First-principles data

- defect chalcopyrite Ga<sub>2</sub>ZnS<sub>4</sub>: PET-OMat-S (machine-learned potential) volume per atom 21.6 Å³/atom
- Al<sub>3</sub>YLa<sub>2</sub>O<sub>9</sub> (No. 65): HSE06@PBE computed direct band gap 5.287 eV
- Ge (No. 206), under biaxial strain of -3% in the (111) plane, other dimensions fixed: GFN1-xTB (tight binding) DOS within ~0.2 eV of E<sub>F</sub> 0.189 states/eV per atom, energy difference ΔE with respect to the unstrained lattice 20.73 meV atom⁻¹, direction-averaged in-plane stress σ<sub>ip</sub> (positive for tension) -5.313 GPa
- Sc3NiGe3 (Pnma): GGA-PBE largest local spin magnetic moment μ<sub>spin</sub> 0.000 μB
- MoP (P-6m2): MACE-MPA-0 (machine-learned potential) formation energy per atom -0.67 eV per atom
- V<sub>2</sub>WNbO<sub>8</sub> (No. 10): GGA-PBE magnetic moment 0.34 Bohr magnetons per atom
- PbZnO<sub>2</sub> (No. 99): rev-vdW-DF2 formation energy per atom -1.19 eV per atom
- LaCu2In (Fm-3m): LDA lowest ω<sub>opt</sub>(Γ) (< 0 if imaginary) 86.10 cm-1